Zr2CoRu [Fm-3m]
functional: r2SCAN
formation energy: -0.49 eV per atom

triclinic RbSb3O4I2 [No. 1]
functional: r2SCAN
formation energy: -1.27 eV per atom

rhombohedral silicon(IV) selenide [No. 146]
functional: HSE06
theoretical least direct gap: 3.50 eV

tetragonal Ti-Au compound Ti2Au [No. 139]
functional: PBEsol
magnetic moment: 0.00 μB per atom

tetragonal mercuric molybdate [No. 88]
functional: HSE06
theoretical band gap: 3.03 eV

MnSbSe2Cl [C2/m]
functional: HSE06
theoretical least direct gap: 2.02 eV

tetragonal yttrium palladium telluride (Y2PdTe2) [No. 115]
functional: r2SCAN+rVV10
density: 6.97 g/cm³
cohesive energy: 4.88 eV/atom
states at Fermi level: 0.513 per eV per atom

rhombohedral La-Rh-Zn compound La2Rh3Zn [No. 166]
functional: linear response in PBEsol
electron-phonon coupling λ: 0.54